Within HSE06, Ba2O6SrW in I4/m is found to have a calculated band gap of 4.44 eV.
V2H in C222 was studied in PBEsol, where its magnetic moment equals 0.00 μB/atom.